Computed values

[r2SCAN] sudburyite (palladium monoantimonide), (20-21) face: work function = 4.6 eV
[r2SCAN] tetragonal Zr4MoGe3 (I4/mcm, tetragonal), (001) face: work function = 3.8 eV
[r2SCAN] Ta3Co2Hg2 (I4/mmm), (001) surface: work function = 4.1 eV
[r2SCAN] orthorhombic Y3Ge8 (Immm, orthorhombic), (110) face: work function = 3.9 eV
[r2SCAN] tetragonal Hf2IrN2 (I4/mmm, tetragonal), (110) face: work function = 3.5 eV
[r2SCAN] RhGeP (Pmn21), (110) surface: work function = 4.8 eV
[r2SCAN] cubic ThPt3 (Pm-3m, cubic), (110) face: work function = 4.2 eV
[r2SCAN] TaIr4Ge (P21/m), (001) surface: work function = 4.9 eV
[r²SCAN+rVV10] tetragonal Sr2HgBi (P4/mmm, tetragonal), (111) face: work function = 3.1 eV
[LDA] tetragonal ZrNi4Ge2 (P4_2/mnm, tetragonal), (211) face, no spin: work function = 4.8 eV
[r2SCAN] cubic FeIrSn (F-43m, cubic), (110) face: work function = 4.5 eV
[r2SCAN] monoclinic RhBiSb (P2_1/c, monoclinic), (11-1) face: work function = 4.2 eV
[r2SCAN] Hf2V2Si3 (P21/c), (20-1) surface: work function = 4.2 eV
[r2SCAN] Ca2Sc5O9 (C2/m), (10-2) surface: work function = 3.4 eV
[r2SCAN] tetragonal Hf2PdN (P4/nmm, tetragonal), (110) face: work function = 3.7 eV
[r²SCAN+rVV10] Sr4PtBO3N (P4/nmm), (001) surface: work function = 1.2 eV